Calculated properties

When B6As in R-3m is calculated with r2SCAN, the percent change of axes for 1 percent of volume (a) is 0.30 and the percent change of axes for 1 percent of volume (c) is 0.39. When ZnO in P3m1 is calculated with r2SCAN (remark: signs depend on the cell's orientation), the piezoelectric stress coefficient (e15) is -0.50 C/m², the piezoelectric stress coefficient (e22) is 0.00 C/m², the piezoelectric stress coefficient (e31) is -0.59 C/m² and the piezoelectric stress coefficient (e33) is 1.17 C/m². When Ta3Ge in I-4 (at 600 K) is calculated with r2SCAN (remark: metallic, and in good metals electrons carry most of the heat; the lattice part leaves out scattering by electrons, so may be too high), the lattice thermal conductivity is 2.8 W/(m K), the isotopically pure lattice thermal conductivity is 2.8 W/(m K), the lattice thermal conductivity in 100 nm grains is 2.0 W/(m K), the lattice thermal diffusivity is 1.2 mm²/s, the isochoric heat capacity is 2.37 MJ/(m³ K) and the heat capacity weighted anharmonic linewidth percent of frequency is 1.5. We ran HSE06 with spin–orbit coupling on electrons as charge carriers in MgTiN2 in Pnma and found that its highest power factor over relaxation time (300 K) is 6.5 ×10¹⁰ W/(m K² s), its highest power factor over relaxation time (600 K) is 16 ×10¹⁰ W/(m K² s) and its highest power factor over relaxation time (900 K) is 26 ×10¹⁰ W/(m K² s).